First-principles data

When VNbO4 (Cmmm) is calculated with HSE06, the largest spin moment on one atom is 1.406 μB.